Simulation summary

Ti2Pt2Cu2InAl [P-4m2]
functional: r²SCAN
density of states within about 0.4 eV of the Fermi level: 0.413 states/eV per atom

tetragonal Ta5Si3, iron incorporated on the tantalum sublattice (Fe_Ta) (site 3 of 3), dopant: Fe, 5%
functional: r²SCAN
density of states within about 0.4 eV of the Fermi level: 0.341 states/eV per atom
spin polarisation near the Fermi level: -1.91 %
net spin moment of the cell: 3.447 μB
largest spin moment on one atom: 2.988 μB

ScSb [P63/mmc], neutral scandium antisite on the antimony site (Sc_Sb) (site 2 of 2), supercell size: 32 atoms
functional: HSE12s
density of states within about 0.4 eV of the Fermi level: 0.338 states/eV per atom

PdZrMg [P31m], neutral boron at an interstitial site (B_i), supercell size: 27 atoms
functional: HSE
remark: doubtful: the average over energy may be far from the value at the Fermi level itself, and can even change the other way
density of states within about 0.4 eV of the Fermi level: 0.601 states/eV per atom

ordered PtS0.25SeTe0.75 [Pm], neutral vacancy on the platinum sublattice (V_Pt) (site 4 of 4), supercell size: 24 atoms
functional: HSE
density of states within about 0.4 eV of the Fermi level: 0.240 states/eV per atom

Ge6Si3C [I-4m2]
functional: HSE
density of states within about 0.4 eV of the Fermi level: 0.018 states/eV per atom

Ge10Si5C [Pm], indium incorporated on the germanium sublattice (In_Ge) (site 3 of 10), 1 out of 20
functional: GGA-PBEsol
density of states within about 0.4 eV of the Fermi level: 0.135 states/eV per atom

BiSr2F2 [I4/mmm]
functional: r2SCAN+D4+SOC
density of states within about 0.4 eV of the Fermi level: 0.157 states/eV per atom

Sn4Ga3MgSr2 [P-4m2], neutral magnesium antisite on the strontium site (Mg_Sr), supercell size: 30 atoms
functional: r2SCAN+SOC
density of states within about 0.4 eV of the Fermi level: 0.344 states/eV per atom

NbWS3Te [Pm]
functional: rVV10
density of states within about 0.4 eV of the Fermi level: 0.512 states/eV per atom

TiNb3C2Ge2 [P3m1], neutral carbon self-interstitial (C_i), supercell size: 32 atoms
functional: r²SCAN
density of states within about 0.4 eV of the Fermi level: 0.408 states/eV per atom

CaCuO2 [P4/mmm]
functional: AM05
density of states within about 0.4 eV of the Fermi level: 0.207 states/eV per atom